1. ScZr4Se8 [R-3m]: r²SCAN shortest Zr–Se distance 2.68 angstrom, shortest Sc–Se distance 2.69 angstrom
2. AgAl5S8 [F-43m], (100) surface, ending in half a plane of Ag over 2 S, from the bulk band edges: HSE06 CBM depth below vacuum 3.55 eV
3. weberite calcium pyroantimonate, Si_Sb, Wyckoff 4d, x = 0.25, y = 0.25, z = 0.75: HSE06 (remark: further charges may be stable) transition level ε(+1/0) measured from the VBM 0.49 eV, transition level ε(+1/0) measured down from the CBM 3.29 eV, transition level ε(0/-1) measured from the VBM 1.02 eV, transition level ε(0/-1) measured down from the CBM 2.76 eV
4. Zn(NH3)CO3 [No. 33], Li_Zn: r2SCAN+rVV10 with HSE06 band edges (remark: further charges may be stable) unpaired electron number in the q = 0 state 1, unpaired electron number in the q = -1 state 0.00
5. MoCrGa2O6 (110) [No. 15], terminated by O over Cr: r2SCAN+U displacement of surface oxygen atoms away from the middle of the slab -0.02 angstrom
6. double perovskite RhZnLa2O6 (11-3), terminated by O over 3 O: r²SCAN workfunction 4.93 eV
7. Zr3O3N2 [Cmcm], Al on Zr's site, site 4c at 0 0.19 0.25: HSE06 (remark: further charges may be stable) transition level ε(0/-1) measured from the VBM 0.59 eV, transition level ε(0/-1) measured down from the CBM 3.49 eV
8. Bi2AgF12 (001) [No. 2], terminated by F over F and BiF, from the bulk band edges: HSE06 VBM depth below vacuum 11.06 eV